1. magnesium mercury zinc sulfide (Mg3HgZn2S6) (P1), P1 atomic arrangement with 50% mixed pairs: WC (remark: doubtful: it includes the strain energy of another functional's geometry) total energy minus that of the Cm configuration in which 33% of pairs are unlike -2.030 meV atom⁻¹